Computed values

We ran r2SCAN meta-GGA on Cr substituting for Ti in TiRh3 (space group Pm-3m) (1 in 8) and found that its ΔE_sub is 2.49 eV.
We ran HSE06 hybrid DFT on Ge substituting for Sn in Pb4SnSeTe4 (space group R-3m) (1 in 4) and found that its ΔE_sub is 0.64 eV.
When Ga substituting for As (Ga_As) (4-fold site) in LaCoNiAs2 (space group Cmme, No. 67) (1/12 substitution) is calculated with r2SCAN meta-GGA, the ΔE_sub is 0.87 eV.
When Cs substituting for Rb (Cs_Rb) in α-rubidium azide (1/8 substitution) is calculated with SevenNet-l3i5+D3(BJ) (machine-learned potential), the ΔE_sub is 0.01 eV.
We ran MACE-MPA-0 (machine-learned potential) on Pb substituting for Ga (Pb_Ga) in ordered CaGa0.5Al0.5 (space group Cmcm, No. 63) (1/8 substitution) and found that its ΔE_sub is 0.30 eV.
When Rh substituting for Zn (Rh_Zn) in B1 zinc monoxide (1/16 substitution) is calculated with HSE06 hybrid DFT (remark: doubtful: it includes the strain energy of another functional's geometry), the ΔE_sub is 3.31 eV.
We ran DFT (PBEsol) on Nb substituting for Hf (next to 2 S, 2 Se and 2 Te) in Hf2S2SeTe (space group Pm) (1 in 8) (remark: doubtful: it includes the strain energy of another functional's geometry) and found that its ΔE_sub is 1.81 eV.
When Cu substituting for Ru in Ta6VRu (space group I4/mmm) (1 in 4) is calculated with HSE06 hybrid DFT, the ΔE_sub is 2.46 eV.
We ran MACE-MPA-0 (machine-learned potential) on I substituting for Se in pyrite-type MgSe2 (space group Pa-3) (1 in 16) and found that its ΔE_sub is 0.55 eV.
When Y substituting for Ta (Y_Ta) in Ba3Ta2O7 (space group I4/mmm, No. 139) (1/4 substitution) is calculated with MACE-MPA-0 (machine-learned potential), the ΔE_sub is -3.07 eV.
When Ta substituting for Sn (Ta_Sn) in Ti3Sn (space group Pm-3m, No. 221) (1/8 substitution) is calculated with DFT (PBEsol), the ΔE_sub is 1.21 eV.
We ran r²SCAN+rVV10 on Lu substituting for Sr in Sr-åkermanite (Sr2MgSi2O7) (space group P-421m) (1 in 8) (remark: doubtful) and found that its ΔE_sub is 2.14 eV.